First-principles data

With PBE0-D3(BJ), we obtain for the gas-phase reaction Y(iPrCp)3 → Y(iPrCp)2 + iPrCp a shortest Y-C distance to the leaving group in the reactant geometry of 2.645 Å, a longest Y-C(leaving ligand) distance in the reactant geometry of 2.720 Å, a cumulative Wiberg-Mayer bond order of the leaving ligand to the remaining fragment of 0.98, a q_Bader(leaving ligand) in the reactant of -0.65 e and a bond snapping energy (electronic, unrelaxed fragments) of 437 kJ mol⁻¹.
With PBE0-D3(BJ), we obtain for the gas-phase reaction Y(allyl)3 → Y(allyl)2 + allyl a shortest Y-C distance to the leaving group in the reactant geometry of 2.495 Å, a longest Y-C(leaving ligand) distance in the reactant geometry of 2.597 Å, a cumulative Wiberg-Mayer bond order of the leaving ligand to the remaining fragment of 0.94, a q_Bader(leaving ligand) in the reactant of -0.65 e and a bond snapping energy (electronic, unrelaxed fragments) of 335 kJ mol⁻¹.
With PBE0-D3(BJ), we obtain for the gas-phase reaction Y(EtCp)3 → Y(EtCp)2 + EtCp a shortest Y-C distance to the leaving group in the reactant geometry of 2.644 Å, a longest Y-C(leaving ligand) distance in the reactant geometry of 2.715 Å, a cumulative Wiberg-Mayer bond order of the leaving ligand to the remaining fragment of 0.99, a q_Bader(leaving ligand) in the reactant of -0.65 e and a bond snapping energy (electronic, unrelaxed fragments) of 431 kJ mol⁻¹.